compound & system & method & remark & ⁶⁹Ga isotropic hyperfine coupling [MHz] & anisotropic part (A∥ − a_iso)/2 of the ⁶⁹Ga hyperfine interaction [MHz] \\
\hline
alpha-gallium nitride & point defect Hg_Ga, charge +1, spin 1, about Cs symmetry, nucleus: Ga with 4 N at 1.93 to 1.97 Å, 1.97 Å from the atom with the most spin & HSE06 hybrid DFT & the isotropic part lacks core polarization & -39.5 & 1.00 \\